DFT results

With DFT (PBEsol), we obtain for Li2Ag7Ga3 (I4/mmm) a logarithmic mean energy of the phonons that couple of 6.9 meV, a London penetration depth without defects of 32 nm, a coherence length without defects of 2497 nm and a product of λ and the phonons' mean square energy of 86 meV².

With DFT (PBEsol), we obtain for pyrite-type PdSb$_2$ a logarithmic mean energy of the phonons that couple of 11.0 meV and a product of λ and the phonons' mean square energy of 60 meV².

Calculations on Ba$_2$KNb$_3$O$_9$ (No. 164) with DFT (PBEsol) yield a logarithmic mean energy of the phonons that couple of 39.9 meV and a product of λ and the phonons' mean square energy of 434 meV².

Calculations on CInNb$_2$ MAX phase (No. 194) with DFT (PBEsol) yield a logarithmic mean energy of the phonons that couple of 24.4 meV and a product of λ and the phonons' mean square energy of 390 meV².

Calculations on Br$_3$La$_4$P$_2$ (No. 164) with DFT (PBEsol) yield a logarithmic mean energy of the phonons that couple of 12.4 meV, a London penetration depth without defects of 87 nm, a coherence length without defects of 1423 nm and a product of λ and the phonons' mean square energy of 108 meV².

Calculations on orthorhombic CuS (Cmcm) with DFT (PBEsol) yield a logarithmic mean energy of the phonons that couple of 9.5 meV and a product of λ and the phonons' mean square energy of 118 meV².

Calculations on In$_3$O$_6$Si (No. 148) with DFT (PBEsol) yield a logarithmic mean energy of the phonons that couple of 24.4 meV, a London penetration depth without defects of 83 nm, a coherence length without defects of 185 nm, a spread of the superconducting gap over the Fermi surface of 12 % and a product of λ and the phonons' mean square energy of 671 meV².

Calculations on CuSe$_2$ (No. 205) with DFT (PBEsol) yield a logarithmic mean energy of the phonons that couple of 12.3 meV, a London penetration depth without defects of 69 nm, a coherence length without defects of 113 nm, a spread of the superconducting gap over the Fermi surface of 36 % and a product of λ and the phonons' mean square energy of 145 meV².

Calculations on N$_4$YZr$_3$ (No. 65) (spin-orbit: if heavy) with r2SCAN meta-GGA yield a logarithmic mean energy of the phonons that couple of 31.4 meV, a London penetration depth without defects in r2SCAN, with any correction for spin-orbit coupling of 37 nm, a coherence length without defects in r2SCAN, with any correction for spin-orbit coupling of 100 nm, a spread of the superconducting gap over the Fermi surface in r2SCAN, with any correction for spin-orbit coupling of 54 % and a product of λ and the phonons' mean square energy in r2SCAN, with any correction for spin-orbit coupling of 1037 meV².

With DFT (PBEsol), we obtain for Nb4ZnSi (P4/mcc) a logarithmic mean energy of the phonons that couple of 16.9 meV, a London penetration depth without defects of 71 nm, a coherence length without defects of 114 nm, a spread of the superconducting gap over the Fermi surface of 52 % and a product of λ and the phonons' mean square energy of 217 meV².

With DFT (PBEsol), we obtain for D019 Mg$_{0.25}$Cd$_{0.75}$ a logarithmic mean energy of the phonons that couple of 9.1 meV and a product of λ and the phonons' mean square energy of 60 meV².